Computed values

crystal & symmetry & system & measured & theory & remark & result \\
\hline
trigonal In3 Ni2 & P-3m1, no. 164 & Pt_{Ni} defect, 1 in 12 & - & DFT-HSE06 & doubtful: it includes the strain energy of another functional's geometry & substitution energy E_sub -0.92 eV \\
(100) tetragonal F1 La1 P1 Rh1 surface & P4/nmm, no. 129 & 9.7 Å film & - & r2SCAN+SOC & - & work function 3.63 eV \\
hexagonal LaH3O3 & P63/m & neutral La vacancy, 28-atom cell & - & r2SCANh & - & calculated largest Eg near the Fermi energy 4.823 eV; calculated occupied-unoccupied gap 0.000 eV; net magnetic moment of the simulation cell (spin only) 3 μB; maximum spin magnetic moment on a single atom 0.386 μB \\
orthorhombic Ge3 Ni4 Y2 Zn1 & C222, no. 21 & - & - & r2SCAN+rVV10 & - & density of states within about 0.4 eV of the Fermi energy 0.636 states/eV per atom \\
monoclinic Si8 Ta2 Ti1 V1 & C2, no. 5 & neutral Ti_{Si} defect (next to 2 Si, 4 Ta and 2 V), 36-atom cell & - & DFT-HSE06 & - & density of states within about 0.4 eV of the Fermi energy 0.339 states/eV per atom \\
(110) cubic Ag1 Cs2 F6 Lu1 surface & Fm-3m, no. 225 & 9.7 Å film & - & DFT-r2SCAN & - & ionization energy 6.00 eV \\
stannite Cu2HgGeS4 & I-42m, no. 121 & Nb_{Hg} defect, 1 in 5 & - & DFT-HSE06 & doubtful: it includes the strain energy of another functional's geometry & substitution energy E_sub 0.23 eV \\
Ga4Al3As7 & R3 & - & - & DFT-HSE06 & - & calculated largest Eg near the Fermi energy 2.003 eV; calculated occupied-unoccupied gap 2.003 eV \\
(001) orthorhombic Al1 La3 Mg1 surface & Cmcm, no. 63 & 5.4 Å film & - & BLYP & - & work function 1.98 eV \\
(11-20) rhombohedral Hf1 N4 Nb1 Zr2 surface & R-3m, no. 166 & 4.8 Å film & - & DFT-HSE06 & doubtful: it includes the strain energy of another functional's geometry & surface energy γ 2.80 J/m^2 \\
(001) orthorhombic O1 Zn1 surface & Pnma, no. 62 & 5.2 Å film & bulk O1 Zn1 (P63mc): band gap = 3.2 eV (bulk) & HSEsol & - & calculated band gap 3.12 eV \\
(100) orthorhombic Ag2 Sn1 Te3 surface & Cmc21, no. 36 & 13.5 Å film & bulk Ag2 Sn1 Te3 (phase not stated): band gap = 0.08 eV (thermal gap, transport) & DFT-PBEsol & - & calculated band gap 0.36 eV \\